DFT results

1. gas-phase protolysis Sc(MeCp)3 + N2H4 → Sc(NH2NH)(MeCp)2 + MeCpH, MeCpH: 1-methylcyclopentadiene: ωB97X-D3(BJ) Sc-C distance (reacting bond in the first reactant) 2.50 Å, Sc-C Mayer bond order (reacting bond in the first reactant) 1.63, Hirshfeld charge on the Sc in the first reactant 0.42 e, H-N distance (reacting bond in the second reactant) 1.02 Å, H-N Mayer bond order (reacting bond in the second reactant) 0.99